Calculated properties

(2×1)-reconstructed Si0.5Ge0.5(100) surface with each dimer atom terminated by one chlorine atom, etch step (*Si)SiCl3 + HCl(g) → *SiH + SiCl4(g) (HCl breaking the last Si-Si back bond; once the site has reacted with 2 HCl), 1.22 nm² cell, at the silicon atom that initially has bonds of 2.04, 2.04 and 2.04 Å to chlorine and 2.38 Å to silicon and loses the 2.38 Å bond
functional: RPBE//r2SCAN+rVV10
remark: r2SCAN+rVV10 missed its lab check on barriers; a higher saddle may lie on the way; a lower path may exist; includes the strain of a crowded layer; may include the relief of strain in an etched pit; one random arrangement of the alloy
energy barrier for the back reaction from the adsorbed product complex: 4.49 eV

amorphous mixed oxide of indium, gallium and zinc in the atomic proportions 3:1:2, O atom (neighbours Ga at 1.98 Å (which has 4 O), Zn at 2.11 Å (4 O), In at 2.12 Å (5 O), Ga at 2.22 Å (5 O); 2.39 Å from the defect) at an O vacancy (charge 0; the missing O was bonded to 3 In and 1 Ga; nearest metals In at 1.5 Å, Ga at 1.8 Å, In at 2.3 Å, In at 2.4 Å and Zn at 3.0 Å)
functional: r2SCAN meta-GGA
remark: such values missed their lab check; a learned potential made the glass; it may ionize in a larger cell
¹⁷O NMR quadrupolar coupling parameter C_Q: 3.51 MHz
asymmetry ηQ of the quadrupole coupling tensor: 0.51

alpha-Al2O3, Zr dopant on an Al site complexed with a Zr dopant on an Al site, charge +1, spin 1/2, about D3 symmetry, nucleus: Al with 6 O at 1.81 to 2.00 Å, 2.93 Å from the atom with the most spin, mean of 6 alike
functional: PBEsol on HSE06 geometries
remark: the isotropic part lacks core polarization
²⁷Al isotropic hyperfine coupling constant: 4.26 MHz
²⁷Al anisotropic hyperfine constant b (A∥ = a + 2b): 0.39 MHz

the aqueous cleavage of the Ge-O bond of Ge(OH)3-OSiH3 (a cluster model of SiGe's oxide) by HF, 1 further explicit water, etchant at 1 mol/L, associative path
functional: LC-ωPBE-D3(BJ)/SMD//B3LYP-D4
remark: this method missed its lab check; a structure keeps a stray imaginary mode
free energy of intermediate 1 (adduct) at 25 °C with respect to the separated reactants: 11.7 kJ/mol

reaction BH3* + F* → BH2* + HF* on the Pt(111) surface
functional: RPBE//rev-vdW-DF2
remark: not checked against measurements
ΔE of reaction with adsorbates at infinite separation: -0.86 eV

clean Rh(111), gain peak (mostly the umbrella of CH3 bonded to N) in the infrared difference spectrum (after less before, reacting groups only, field normal to the surface, 20 cm-1 line width) of the step SiMe3(NMe2) → SiMe3* + NMe2*, simulation cell of 1.0 nm²
functional: r2SCAN+rVV10
remark: not checked against measurements; the product may have lower forms
ΔIIR gained per cell (equal-height single line): 3.3 km/mol

Sn in place of one Ti atom 5.1 Å below the Si/Ti-terminated TiSi(210) surface, axes b < c < a
functional: rev-vdW-DF2
remark: this method missed its lab check on pure metals
ΔE_sub for host + α-Sn(s) → Sn-substituted host + Ti(s): 4.56 eV

ZnGaInO4 [#10], Li dopant on a Zn site complexed with a W dopant on an In site, Ga and Zn ordered in rows, charge 0, spin 1, on the In site with 6 O at a mean 2.19 Å, about C1 symmetry, nucleus: W with 6 O at 1.98 to 2.13 Å, part of the defect and with the most spin
functional: DD-PBE0 on HSE06 geometries
remark: transition-metal guests' couplings missed their lab check; sensitive to the k-mesh; much of the isotropic part may be the PAW potential's error; the PAW potential made test molecules' isotropic parts too large; rough, as it's sensitive to the k-mesh; the orbital term is left out, and may be large; the isotropic part lacks core polarization
tungsten-183 isotropic HFCC: -136 MHz

Ru diffusion along the Σ3 (111)[1-10] symmetric tilt grain boundary in bcc Mo
functional: RPBE
remark: the same calculation in r2SCAN missed its lab check
energy difference between substitutional Ru and the most stable state of Ru there: 0.00 eV
energy penalty for Ru as an interstitial or interstitialcy relative to its most stable state there: 0.72 eV

clean beta-phase Si3N4(10-10) substrate after O3 adsorption, molecular adsorption, coverage 0.76 nm⁻²
functional: ωB97M-V//r2SCAN+rVV10
remark: not checked against measurements; a bond of the surface opens
adsorption energy, negative when adsorption is favourable: -6.97 eV

rutile GeO2 [P42/mnm], Cr on Ge's site, charge +1, spin 1/2, about D2h symmetry, nucleus: Cr with 6 O at 1.84 to 1.88 Å, part of the defect and with the most spin
functional: HSE06 hybrid DFT
remark: not checked against measurements
⁵³Cr quadrupole coupling constant: -39.7 MHz
asymmetry of the EFG tensor: 0.26

reaction Al(N(CH3)2)(EtCp)* → Al(EtCp)* + N(CH3)2* on Al-terminated Ni2Al3(10-11)
functional: r2SCAN+rVV10//rev-vdW-DF2
remark: this method puts whole depositions too far uphill
ΔE of reaction with adsorbates at infinite separation: 0.00 eV

amorphous indium-gallium oxide (1:5 In:Ga), O atom (bonded to 2 Ga; 2.84 Å from the defect) at an O vacancy holding two H (charge 0; as two H on metals; the missing O was bonded to 1 In and 2 Ga; nearest metals Ga at 1.6 Å, Ga at 2.1 Å, In at 2.4 Å, Ga at 3.2 Å and Ga at 3.6 Å)
functional: r2SCAN meta-GGA
remark: such values missed their lab check; a learned potential made the glass
¹⁷O NMR quadrupolar coupling parameter C_Q: -4.90 MHz
asymmetry ηQ of the quadrupole coupling tensor: 0.79

the reaction Sc(N(CH3)2)3* → Sc(CH3NCH2)(N(CH3)2)2* + H* on Al/Sc-terminated Al3Sc(111) precovered with 3.4 N(CH3)2 per nm², 2.03 nm² cell
functional: rev-vdW-DF2
remark: the surface itself rearranges; the layer rearranges into a higher form than its reference, and a lower one may exist
d(C–H) at the transition state for the bond being cleaved: 1.96 Å
imaginary frequency of the transition state (magnitude, rigid slab): 285 cm⁻¹
net Bader charge of the adsorbate at the transition state: -0.86 e
E_ZPE(TS) − E_ZPE(IS): -0.17 eV

Nb in place of one Al atom 4.7 Å below the Al(111) surface
functional: BEEF-vdW on rescaled rev-vdW-DF2 geometries
remark: the same calculation in rev-vdW-DF2 missed its lab check on pure metals
E_sub (Nb replacing Al, solid Nb and Al as references): -1.19 eV

interstitial H near the SiO2/Si(111) interface, 2.0 Å deep in the amorphous SiO2 measured from interface #1, number of bonds: 1 to O for charge +1 e, 1 to Si for charge -1 e
functional: HSE06 hybrid DFT
remark: one site in one model; its rebonding leaves an atom further out short of a bond; the defect moves or rebonds away from this site; this method missed its lab check
ε(+1/0) − E_VBM, Si: 0.58 eV
(+1/0) charge transition level below the CBM of Si: 0.55 eV
Et − Ev (+1/0), a-SiO2: 4.10 eV
Ec − E(+1/0), amorphous SiO2: 3.37 eV